Simulation summary

Compound	Space group	System	Theory	Remark	Result
tetragonal In₂₆Zr	I4/mmm	(101) surface plane	DFT-PBEsol	-	specific surface energy 0.44 J m-2
Os2BeSi2	I4/mmm	-	DFT-PBEsol	-	formation enthalpy -0.41 eV atom⁻¹
Mg8PtMo15O56	P1	-	DFT-HSE06	the magnetic order is undecided	net magnetic moment μ 0.00 μ_B/atom
tetragonal Al₂GaInSb₄	I-42m	-	DD-RSH-CAM with spin-orbit coupling	-	calculated difference between the lowest direct and fundamental band gaps (E_dir − Eg) in DD-RSH-CAM 0.24 eV
triclinic NbSb₂O₅Cl	P-1	-	DFT-HSE06	-	calculated bandgap energy 2.88 eV
BaSr2La2ThTe6	P-4m2	-	r²SCAN+rVV10	-	compression modulus 50 GPa
Ni7Ge	Fm-3m	-	DFT-r2SCAN	-	compression modulus 208 GPa
tetragonal GaY₄S₃	I4/mmm	-	r²SCAN+rVV10	-	volumetric mass density 4.90 g/cm^3; ΔE vs. competing phases -8 meV/atom; E_coh 5.67 eV atom⁻¹; D(EF) 0.23 per eV per atom
orthorhombic GaCoSc	Pnma	-	DFT-PBEsol	-	shear modulus 42 GPa; Young's modulus of elasticity 114 GPa
monoclinic AlTiAg₂	P2/m	-	DFT-r2SCAN	-	site magnetic moment (max.) 0.72 μB; μ_0M_s 0.00 T; magnitude of the spin polarization at the Fermi level 0.00 %; energy advantage of parallel spin alignment over the best alternative arrangement -18 meV per magnetic atom
Pb15GdGeS15	I4mm	-	DFT-r2SCAN	the magnetic order is undecided	site magnetic moment (max.) 6.97 μB; μ_0M_s 0.10 T; magnitude of the spin polarization at the Fermi level 6 %; energy advantage of parallel spin alignment over the best alternative arrangement -1 meV per magnetic atom
In4GaAs5	I-4m2	-	r²SCAN+rVV10	-	volumetric mass density 5.56 g/cm^3; ΔE vs. competing phases 12 meV/atom; E_coh 3.25 eV atom⁻¹
CuSbSe	Pmn21	-	DFT-r2SCAN	-	compression modulus 73 GPa
hexagonal Zr₄Tl₂Te₅	P6₃/mmc	spin-unpolarized	r²SCAN+rVV10	-	formation enthalpy -0.85 eV atom⁻¹
tetragonal BiHgLa	P4/nmm	-	optB86b-vdW	-	net magnetic moment μ 0.00 μ_B/atom
orthorhombic MgCu₂GeSe₄	Pmn2₁	-	DFT-r2SCAN	-	formation enthalpy -0.58 eV atom⁻¹
orthorhombic Cu₂RbBr₃	Pnma	-	r²SCAN+rVV10	-	net magnetic moment μ 0.00 μ_B/atom
cubic Zr₃MgN	Pm-3m	-	DFT-r2SCAN	-	volumetric mass density 5.62 g/cm^3; ΔE vs. competing phases 34 meV/atom; E_coh 5.52 eV atom⁻¹; D(EF) 0.46 per eV per atom
orthorhombic Zn₂MgCl₆	I2₁2₁2₁	ion: Mg, by: vacancy, directions: 1	a search for hops corrected in HSE06 (with a learned potential, which alone relaxed some or all structures)	-	HSE06 hybrid-functional diffusion barrier of magnesium vacancies along the easiest route 0.60 eV
K2NiTeO6	P-3m1	(10-10) surface, no spin	r²SCAN+U	-	E_vac − E_VBM 5.64 eV
Zn3MoN4	Pmn21	(010) surface, slab: large	the study of adsorption in HSE06 (starting from r²SCAN's structures)	-	adsorption energy E_ads of H at the HSE06 level 0.09 eV
orthorhombic Sc₃KS₅	Pnma	-	DFT-r2SCAN	-	shear modulus 28 GPa; Young's modulus of elasticity 70 GPa
triclinic Mg₂Li₄GeSi₃Te₄S₈	P1	-	r²SCANh	-	calculated minimum direct band gap 2.76 eV; calculated band gap in the presence of spin-orbit coupling 2.58 eV; volumetric mass density 3.13 g/cm^3; ΔE vs. competing phases 60 meV/atom
ScTaC	R-3m	-	DFT-r2SCAN	-	volumetric mass density 8.62 g/cm^3; ΔE vs. competing phases 118 meV/atom; E_coh 7.06 eV atom⁻¹; D(EF) 0.57 per eV per atom